DFT results

## Ag2TaSbO6 [C2/m]
DFT-r2SCAN results
remark: without LO-TO splitting
ω_max(Γ): 923 cm⁻¹

## Ge2SeS [Pmc21]
r²SCAN+rVV10 results
remark: without LO-TO splitting
ω_max(Γ): 312 cm⁻¹

## aluminum phosphate [P42/mnm]
DFT-r2SCAN results
remark: without LO-TO splitting
ω_max(Γ): 1292 cm⁻¹

## zinc thiogallate [P-42m]
DFT-r2SCAN results
remark: without LO-TO splitting
ω_max(Γ): 354 cm⁻¹

## takedaite (calcium orthoborate)
DFT-r2SCAN results
remark: without LO-TO splitting
ω_max(Γ): 1275 cm⁻¹

## Ag5(HF2)2F8 [C2/m]
DFT-r2SCAN results
remark: without LO-TO splitting
ω_max(Γ): 1750 cm⁻¹